Computed values

crystal	method	E_form [eV per atom]
spinel CdSc₂S₄	MACE-MPA-0 (machine-learned potential)	-1.6